Simulation summary

crystal & system & functional & remark & electronic energy difference (singlet minus quintet) [eV] \\
\hline
gaseous Nb(OMe) & name: methoxoniobium & ωB97M-V//ωB97X-D3(BJ) & the singlet is spin-contaminated, so the true gap may differ much & 0.62 \\